HSE06+D3 run on Al2SnI6 (space group R3) finished: theoretical band gap = 2.79 eV
DFT-HSE06 run on Cs₂GeCl₄Br₂ (space group I4/mmm) finished: theoretical band gap = 2.99 eV
AM05 run on LaYAuZn (space group F-43m) finished: theoretical band gap = 0.00 eV
r2SCAN+SOC run on CaAgAl6 (space group P4/mmm) finished: theoretical band gap = 0.00 eV
DFT-HSE06 run on Sr4NiPtZn2N2 (space group I4/mmm) finished: theoretical band gap = 0.00 eV
DFT-HSE06 run on In₃BAs₄ (space group Pmm2) finished: theoretical band gap = 0.44 eV
HISS run on La₃ZrO (space group Pm3̄m) finished: theoretical band gap = 0.00 eV
DFT-HSE06 run on PdTe2 (space group P-3m1), -2.25% uniaxial strain along [0001], other dimensions held finished: theoretical band gap = 0.00 eV [lab value: unstrained PdTe2 (C6, P-3m1): band gap = 0 eV (a metal, no gap)]
GFN1-xTB (tight binding) run on SnGe2Si5 (space group P-42m), +2% uniaxial strain along [001] finished: theoretical band gap = 0.00 eV
TM run on HfTi₂Ru (space group P4/mmm) finished: theoretical band gap = 0.00 eV
HSE06@PBE run on cubic strontium dichloride, -1.5% biaxial strain in the (001) plane finished: theoretical band gap = 6.69 eV [lab value: unstrained SrCl2 (Fm-3m): band gap = 7.5 eV]
DFT-HSE06 run on La₄Cu₃Ge (space group Pmm2), +2.4% biaxial strain in the (001) plane finished: theoretical band gap = 0.00 eV
DFT-HSE06 run on Ir₃Zn (space group I4/mmm) finished: theoretical band gap = 0.00 eV
DSH run on ZnH₄O₂Br₂ (space group C2/m) finished: theoretical band gap = 6.54 eV
DFT-r2SCAN run on Rb₂InBiI₆ (space group R3), at 1 GPa finished: theoretical band gap = 0.93 eV
DFT-HSE06 run on RbAgTe (space group P6₃/mmc), on the lattice of CsAgTe finished: theoretical band gap = 1.08 eV
DFT-HSE06 run on HfSiC₂ (space group Pmn2₁) finished: theoretical band gap = 0.00 eV
DFT-PBEsol run on Pb₄STe₃ (space group C2/m), -1.5% uniaxial strain along [010] finished: theoretical band gap = 0.42 eV
DSH run on cubic zinc monoselenide, +3% uniaxial strain along [111], other dimensions held finished: theoretical band gap = 2.61 eV [lab value: unstrained ZnSe (cubic, F-43m): band gap = 2.67 eV (300 K)]
DFT-HSE06 run on Ta2As (space group P-62m) finished: theoretical band gap = 0.00 eV
TM run on SnGeSi₄ (space group P3m1) (remark: doubtful: the gap is so narrow that the bands may be crossed or inverted) finished: theoretical band gap = 0.04 eV
DFT-PBEsol run on Ba₂SrMgO (space group P4/mmm) finished: theoretical band gap = 0.00 eV
DFT-PBEsol run on Pb₂Ge₂S₃Se (space group R3̄m), on the lattice of Pb2Sn2S3Se finished: theoretical band gap = 0.23 eV
DFT-r2SCAN run on Al₄NP₂Sb (space group P4̄m2), +1.6% biaxial strain in the (110) plane, other dimensions held finished: theoretical band gap = 0.49 eV
DFT-HSE06 run on K₂H₆GeO₆ (space group R3̄), on the lattice of K2H6PbO6 finished: theoretical band gap = 5.87 eV
DFT-HSE06 run on Rh₃In (space group P6₃/mmc) finished: theoretical band gap = 0.00 eV
TM run on CTiV (space group P3m1), 1 + 1 superlattice finished: theoretical band gap = 0.00 eV
DFT (LDA) run on InGaAl₂Sb₂As₂ (space group Cm) finished: theoretical band gap = 0.16 eV
B3LYP run on Al2BP2As (space group P3m1), +1% biaxial strain in the (0001) plane finished: theoretical band gap = 2.48 eV
DD-r2SCANH run on Na₂LaBiS₄ (space group P2/m) finished: theoretical band gap = 3.04 eV
DFT-HSE06 run on CaCuO2 (space group P4/mmm), +1% biaxial strain in the (100) plane finished: theoretical band gap = 0.00 eV [lab value: unstrained CaCuO2 (P4/mmm): band gap = 1.5 eV]
DFT-HSE06 run on chalcopyrite-type CuPN₂, -2.4% biaxial strain in the (110) plane, other dimensions held finished: theoretical band gap = 3.20 eV